We ran DD-RSH-CAM on a substitutional carbon impurity at the tungsten site in 2H-WS₂ (P6₃/mmc) and found that its distance from the C atom to its nearest neighbour, S (charge 0) is 1.78 Å, its displacement of the C atom from the lattice site (charge 0) is 1.18 Å, its distance from the C atom to its nearest neighbour, S (charge -1) is 1.79 Å, its displacement of the C atom from the lattice site (charge -1) is 1.11 Å, its distance from the C atom to its nearest neighbour, S (charge -2) is 1.82 Å and its displacement of the C atom from the lattice site (charge -2) is 0.80 Å.
We ran r2SCAN+rVV10 on C on S's site in wurtzite CdS (P63mc) and found that its distance from the C atom to its nearest neighbour, S (charge +3) is 1.59 Å, its displacement of the C atom from the lattice site (charge +3) is 1.44 Å, its distance from the C atom to its nearest neighbour, Cd (charge 0) is 2.23 Å and its displacement of the C atom from the lattice site (charge 0) is 0.06 Å.